Computed values

[optB88-vdW] Al2GaB3N3As3 (P-62m) (remark: doubtful: the cell and its end members may not have kept one structure): energy of mixing from GaBNAs and AlBNAs in the P-6m2 structure = -3.973 meV/atom